{"compound": "ordered Mg0.5Zn0.5O", "space_group": "P3m1, trigonal", "system": "+2.4% (0001) biaxial strain", "method": "rigid-ion Morse (force field)", "energy relative to the unstrained cell [meV/atom]": 4.757, "mean in-plane stress, positive in tension [GPa]": 1.813}
{"compound": "ordered Cd0.25Zn0.75S0.5Te0.5", "space_group": "Cmm2, orthorhombic", "system": "+2% (010) biaxial strain, out-of-plane dimension fixed", "method": "PBE+D3", "energy relative to the unstrained cell [meV/atom]": 7.409, "mean in-plane stress, positive in tension [GPa]": 2.216}
{"compound": "Sc2In2AlN5", "space_group": "R3m", "system": "+2.4% biaxial strain in the (0001) plane, other dimensions held", "method": "DFT (PBEsol)", "energy relative to the unstrained cell [meV/atom]": 19.34, "mean in-plane stress, positive in tension [GPa]": 11.08}
{"compound": "Ba2Ge", "space_group": "Pnma, orthorhombic", "system": "uniaxial strain ∥ [100]: +2%", "method": "DFT (PBE)", "energy relative to the unstrained cell [meV/atom]": 1.139, "uniaxial stress, positive in tension [GPa]": 0.473}
{"compound": "BaAuInAs2", "space_group": "P3m1", "system": "+3% uniaxial strain along [0001]", "method": "DFT (PBEsol)", "energy relative to the unstrained cell [meV/atom]": 4.366, "uniaxial stress, positive in tension [GPa]": 1.812}
{"compound": "Na2HCl", "space_group": "R-3m, rhombohedral", "system": "-0.5% (10-10) biaxial strain", "method": "DFT (PBE)", "energy relative to the unstrained cell [meV/atom]": 0.163, "mean in-plane stress, positive in tension [GPa]": -0.205}
{"compound": "ordered Si0.5Ge2.5N4", "space_group": "Pm, monoclinic", "system": "uniaxial strain ∥ [001]: +0.75%", "method": "DFT (PBEsol)", "energy relative to the unstrained cell [meV/atom]": 0.444, "uniaxial stress, positive in tension [GPa]": 1.687}
{"compound": "ordered BiSbSe1.5Te1.5", "space_group": "R3m, rhombohedral", "system": "uniaxial strain ∥ [1-100]: +2%", "method": "PBE+D3(BJ)", "energy relative to the unstrained cell [meV/atom]": 2.111, "uniaxial stress, positive in tension [GPa]": 1.142}